Calculated properties

Compound & System & Method & Remark & Result \\
\hline
glassy SiN (atomic ratio Si:N = 42.9:57.1) & nitrogen-site vacancy & HSE06 & this method missed its lab check in oxides; a learned potential made the glass; only 4 of 12 sites gave a value & σ of the vertical level E − E_V over sites, q = +2 → +1 1.10 eV \\
amorphous HfSiO4 & Cr on Si's site & HSE06 & this method missed its lab check; a learned potential made the glass & σ of the vertical level E − E_V over sites, q = +2 → +1 0.49 eV \\
amorphous Si2N2O & Cu on Si's site & HSE06 & this method missed its lab check in oxides; a learned potential made the glass & σ of the vertical level E − E_V over sites, q = 0 → -1 0.29 eV \\
glassy O-Hf-Si-N (18.2 at.% Hf, 18.2 at.% Si and 18.2 at.% N, balance O) & selenium on the oxygen site & HSE06 & this method missed its lab check in oxides; a learned potential made the glass; only 2 of 6 sites gave a value & σ of the vertical level E − E_V over sites, q = 0 → +1 0.65 eV \\